[PBEsol] cubic indium arsenide (F4̄3m), substitutional iron impurity at the indium site (Fe_In), substituted fraction x = 1/16: lattice parameter along the a axis = 6.046 angstrom, average nearest-neighbor distance at the 4-coordinate dopant site = 2.376 angstrom, relative change in volume per atom = -2.049 %